Calculated properties

Formula, Theory, Remark, Dissociation energy at 0 K [eV]
reaction InFBr⁺(g) → InF(g) + Br⁺(g), ωB97M-V//ωB97X-D3(BJ), not checked against measurements, 4.60